Calculated properties

* underdense amorphous InGaZnO₄ of density 5.53 g/cm³, O atom (bonded to 1 In, 1 Ga and 2 Zn at 1.84 to 2.28 Å), defect-free quenched configuration #8: LAK on r2SCAN geometries (remark: such values missed their lab check; a learned potential made the glass) oxygen-17 quadrupolar coupling C_Q -2.66 MHz